Computed values

According to r²SCAN, the (001) surface of SrCu9Si4 in I4/mcm (remark: on (001), C next to Cu and Sr, O to Cu and Si) has a dissociative adsorption barrier of gas-phase CO2 (r2SCAN) of 0.063 eV. At the HSE level, Sr16TiSn15O48 in I4/m shows a net spin moment of 0.00 μ_B/atom. According to RPBE, a (0001) slab of CdI2-type PdTe2 (remark: on (0001), next to Te) has a dissociative adsorption barrier of gas-phase O2 (RPBE) of 0.70 eV, a RPBE energy of the O2 dissociation transition state relative to the gas-phase molecule and clean surface of 0.70 eV and an E_ads(dissociated O2, adjacent fragments, RPBE) of -0.32 eV. According to r2SCAN (on a learned potential's structures, which DFT didn't relax again where its forces were small, with any size correction from that potential's own relaxations), Gd2Zr2O7 pyrochlore (remark: here with no correction for the supercell's size) has a lowest energy barrier for long-range migration of interstitial Cu of 1.393 eV. At the HSE06+D3 level, TlHgCl3 in Pnma shows an average volume per atom of 27.8 A^3/atom. According to r²SCAN, Ag2InGaTe2Se2 in C2 has an incompressibility of 47 GPa. At the r²SCAN level, Zr2AuBe2 in P4/mbm shows a net spin moment of 0.00 μ_B/atom. According to r²SCAN, GdPdPb in P-62m has a computed VBM–CBM gap of 0.00 eV. At the r2SCAN+rVV10 level, GdRhZn in Pnma (remark: the magnetic order is undecided) shows a net spin moment of 0.00 μ_B/atom. At the r²SCAN level, a (104) slab of CaAg5In in Pnma shows an E_vac − EF of 3.95 eV. At the r²SCAN level, Ca2SnO4 in Pbam shows an ion-clamped dielectric constant (r²SCAN) of 3.66. According to r²SCAN, the (210) surface of Zr4Rh2N in Fd-3m has a specific surface energy of 2.13 J m⁻².